When gaseous SiHCl2 (name: dichlorosilyl radical) is calculated with binary-encounter-Bethe (BEB) theory on G0W0 levels//ωB97X-D3(BJ) (remark: not checked against measurements), the Maxwell-averaged electron ionisation rate coefficient ⟨σv⟩ at Te = 2 eV is 2.5e-16 m³/s, the Maxwell-averaged electron ionisation rate coefficient ⟨σv⟩ at Te = 3 eV is 2.2e-15 m³/s, the Maxwell-averaged electron ionisation rate coefficient ⟨σv⟩ at Te = 5 eV is 1.5e-14 m³/s and the Maxwell-averaged electron ionisation rate coefficient ⟨σv⟩ at Te = 10 eV is 7.6e-14 m³/s.

When gaseous AlEt (name: ethylaluminium) is calculated with binary-encounter-Bethe (BEB) theory on G0W0 levels//ωB97X-D3(BJ) (remark: not checked against measurements), the Maxwell-averaged electron ionisation rate coefficient ⟨σv⟩ at Te = 2 eV is 8.7e-16 m³/s, the Maxwell-averaged electron ionisation rate coefficient ⟨σv⟩ at Te = 3 eV is 4.7e-15 m³/s, the Maxwell-averaged electron ionisation rate coefficient ⟨σv⟩ at Te = 5 eV is 2.2e-14 m³/s and the Maxwell-averaged electron ionisation rate coefficient ⟨σv⟩ at Te = 10 eV is 9.1e-14 m³/s.

We ran binary-encounter-Bethe (BEB) theory on G0W0 levels//ωB97X-D3(BJ) on gaseous ZnEt(SMe) (name: ethyl(methanethiolato)zinc) (remark: not checked against measurements) and found that its Maxwell-averaged electron ionisation rate coefficient ⟨σv⟩ at Te = 2 eV is 6.4e-16 m³/s, its Maxwell-averaged electron ionisation rate coefficient ⟨σv⟩ at Te = 3 eV is 4.5e-15 m³/s, its Maxwell-averaged electron ionisation rate coefficient ⟨σv⟩ at Te = 5 eV is 2.6e-14 m³/s and its Maxwell-averaged electron ionisation rate coefficient ⟨σv⟩ at Te = 10 eV is 1.2e-13 m³/s.

When gaseous ReO(OH) (name: hydroxooxorhenium) is calculated with binary-encounter-Bethe (BEB) theory on G0W0 levels//ωB97X-D3(BJ) (remark: not checked against measurements), the Maxwell-averaged electron ionisation rate coefficient ⟨σv⟩ at Te = 2 eV is 4.8e-16 m³/s, the Maxwell-averaged electron ionisation rate coefficient ⟨σv⟩ at Te = 3 eV is 3e-15 m³/s, the Maxwell-averaged electron ionisation rate coefficient ⟨σv⟩ at Te = 5 eV is 1.6e-14 m³/s and the Maxwell-averaged electron ionisation rate coefficient ⟨σv⟩ at Te = 10 eV is 7.1e-14 m³/s.

When gaseous SiF3(NEt2) (name: (diethylamino)trifluorosilane) is calculated with binary-encounter-Bethe (BEB) theory on G0W0 levels//ωB97X-D3(BJ) (remark: not checked against measurements), the Maxwell-averaged electron ionisation rate coefficient ⟨σv⟩ at Te = 2 eV is 2.2e-16 m³/s, the Maxwell-averaged electron ionisation rate coefficient ⟨σv⟩ at Te = 3 eV is 2.1e-15 m³/s, the Maxwell-averaged electron ionisation rate coefficient ⟨σv⟩ at Te = 5 eV is 1.7e-14 m³/s and the Maxwell-averaged electron ionisation rate coefficient ⟨σv⟩ at Te = 10 eV is 1e-13 m³/s.

We ran binary-encounter-Bethe (BEB) theory on G0W0 levels//ωB97X-D3(BJ) on gaseous Si(OMe)3(OCH2CF3) (name: trimethoxy(2,2,2-trifluoroethoxy)silane) (remark: not checked against measurements) and found that its Maxwell-averaged electron ionisation rate coefficient ⟨σv⟩ at Te = 2 eV is 2.4e-16 m³/s, its Maxwell-averaged electron ionisation rate coefficient ⟨σv⟩ at Te = 3 eV is 2.6e-15 m³/s, its Maxwell-averaged electron ionisation rate coefficient ⟨σv⟩ at Te = 5 eV is 2.1e-14 m³/s and its Maxwell-averaged electron ionisation rate coefficient ⟨σv⟩ at Te = 10 eV is 1.4e-13 m³/s.

When gaseous Pt(CO)2(PH3) (name: dicarbonyl(phosphine)platinum) is calculated with binary-encounter-Bethe (BEB) theory on G0W0 levels//ωB97X-D3(BJ) (remark: not checked against measurements), the Maxwell-averaged electron ionisation rate coefficient ⟨σv⟩ at Te = 2 eV is 8.4e-16 m³/s, the Maxwell-averaged electron ionisation rate coefficient ⟨σv⟩ at Te = 3 eV is 5.4e-15 m³/s, the Maxwell-averaged electron ionisation rate coefficient ⟨σv⟩ at Te = 5 eV is 2.9e-14 m³/s and the Maxwell-averaged electron ionisation rate coefficient ⟨σv⟩ at Te = 10 eV is 1.4e-13 m³/s.

We ran binary-encounter-Bethe (BEB) theory on G0W0 levels//ωB97X-D3(BJ) on gaseous NO2 (name: nitrogen dioxide) (remark: not checked against measurements) and found that its Maxwell-averaged electron ionisation rate coefficient ⟨σv⟩ at Te = 2 eV is 2.9e-17 m³/s, its Maxwell-averaged electron ionisation rate coefficient ⟨σv⟩ at Te = 3 eV is 3.3e-16 m³/s, its Maxwell-averaged electron ionisation rate coefficient ⟨σv⟩ at Te = 5 eV is 3e-15 m³/s and its Maxwell-averaged electron ionisation rate coefficient ⟨σv⟩ at Te = 10 eV is 2e-14 m³/s.

We ran binary-encounter-Bethe (BEB) theory on G0W0 levels//ωB97X-D3(BJ) on gaseous ZnEt(NEt2) (name: (diethylamido)(ethyl)zinc) (remark: not checked against measurements) and found that its Maxwell-averaged electron ionisation rate coefficient ⟨σv⟩ at Te = 2 eV is 8.1e-16 m³/s, its Maxwell-averaged electron ionisation rate coefficient ⟨σv⟩ at Te = 3 eV is 5.4e-15 m³/s, its Maxwell-averaged electron ionisation rate coefficient ⟨σv⟩ at Te = 5 eV is 3.2e-14 m³/s and its Maxwell-averaged electron ionisation rate coefficient ⟨σv⟩ at Te = 10 eV is 1.6e-13 m³/s.

We ran binary-encounter-Bethe (BEB) theory on G0W0 levels//ωB97X-D3(BJ) on gaseous HfF4(PMe3) (name: tetrafluoro(trimethylphosphine)hafnium) (remark: not checked against measurements) and found that its Maxwell-averaged electron ionisation rate coefficient ⟨σv⟩ at Te = 2 eV is 2e-16 m³/s, its Maxwell-averaged electron ionisation rate coefficient ⟨σv⟩ at Te = 3 eV is 2.2e-15 m³/s, its Maxwell-averaged electron ionisation rate coefficient ⟨σv⟩ at Te = 5 eV is 1.8e-14 m³/s and its Maxwell-averaged electron ionisation rate coefficient ⟨σv⟩ at Te = 10 eV is 1.2e-13 m³/s.

We ran binary-encounter-Bethe (BEB) theory on G0W0 levels//ωB97X-D3(BJ) on gaseous GaF3(OMe2) (name: (dimethyl ether)trifluorogallium) (remark: not checked against measurements) and found that its Maxwell-averaged electron ionisation rate coefficient ⟨σv⟩ at Te = 2 eV is 6.1e-17 m³/s, its Maxwell-averaged electron ionisation rate coefficient ⟨σv⟩ at Te = 3 eV is 8.8e-16 m³/s, its Maxwell-averaged electron ionisation rate coefficient ⟨σv⟩ at Te = 5 eV is 8.8e-15 m³/s and its Maxwell-averaged electron ionisation rate coefficient ⟨σv⟩ at Te = 10 eV is 6.4e-14 m³/s.

We ran binary-encounter-Bethe (BEB) theory on Hartree-Fock orbitals with an ωB97M-V threshold on gaseous Cr(CO)4(NH3) (name: amminetetracarbonylchromium) (remark: not checked against measurements; its ionization threshold is unsure) and found that its Maxwell-averaged electron ionisation rate coefficient ⟨σv⟩ at Te = 2 eV is 6.7e-16 m³/s, its Maxwell-averaged electron ionisation rate coefficient ⟨σv⟩ at Te = 3 eV is 3.7e-15 m³/s, its Maxwell-averaged electron ionisation rate coefficient ⟨σv⟩ at Te = 5 eV is 1.9e-14 m³/s and its Maxwell-averaged electron ionisation rate coefficient ⟨σv⟩ at Te = 10 eV is 1e-13 m³/s.

When gaseous Zn(OtBu) (name: (tert-butoxo)zinc) is calculated with binary-encounter-Bethe (BEB) theory on G0W0 levels//ωB97X-D3(BJ) (remark: not checked against measurements), the Maxwell-averaged electron ionisation rate coefficient ⟨σv⟩ at Te = 2 eV is 5e-16 m³/s, the Maxwell-averaged electron ionisation rate coefficient ⟨σv⟩ at Te = 3 eV is 3.6e-15 m³/s, the Maxwell-averaged electron ionisation rate coefficient ⟨σv⟩ at Te = 5 eV is 2.2e-14 m³/s and the Maxwell-averaged electron ionisation rate coefficient ⟨σv⟩ at Te = 10 eV is 1.1e-13 m³/s.

We ran binary-encounter-Bethe (BEB) theory on G0W0 levels//ωB97X-D3(BJ) on gaseous AlCpMe2 (name: (cyclopentadienyl)dimethylaluminium) (remark: not checked against measurements) and found that its Maxwell-averaged electron ionisation rate coefficient ⟨σv⟩ at Te = 2 eV is 8e-16 m³/s, its Maxwell-averaged electron ionisation rate coefficient ⟨σv⟩ at Te = 3 eV is 5.7e-15 m³/s, its Maxwell-averaged electron ionisation rate coefficient ⟨σv⟩ at Te = 5 eV is 3.4e-14 m³/s and its Maxwell-averaged electron ionisation rate coefficient ⟨σv⟩ at Te = 10 eV is 1.6e-13 m³/s.

We ran binary-encounter-Bethe (BEB) theory on G0W0 levels//ωB97X-D3(BJ) on gaseous TeHF (name: fluorohydridotellurium) (remark: not checked against measurements) and found that its Maxwell-averaged electron ionisation rate coefficient ⟨σv⟩ at Te = 2 eV is 3.3e-16 m³/s, its Maxwell-averaged electron ionisation rate coefficient ⟨σv⟩ at Te = 3 eV is 2.1e-15 m³/s, its Maxwell-averaged electron ionisation rate coefficient ⟨σv⟩ at Te = 5 eV is 1.1e-14 m³/s and its Maxwell-averaged electron ionisation rate coefficient ⟨σv⟩ at Te = 10 eV is 5.1e-14 m³/s.

We ran binary-encounter-Bethe (BEB) theory on G0W0 levels//ωB97X-D3(BJ) on gaseous Ta(NtBu)Br3 (name: tribromo(tert-butylimido)tantalum) (remark: not checked against measurements) and found that its Maxwell-averaged electron ionisation rate coefficient ⟨σv⟩ at Te = 2 eV is 8e-16 m³/s, its Maxwell-averaged electron ionisation rate coefficient ⟨σv⟩ at Te = 3 eV is 6.9e-15 m³/s, its Maxwell-averaged electron ionisation rate coefficient ⟨σv⟩ at Te = 5 eV is 4.6e-14 m³/s and its Maxwell-averaged electron ionisation rate coefficient ⟨σv⟩ at Te = 10 eV is 2.3e-13 m³/s.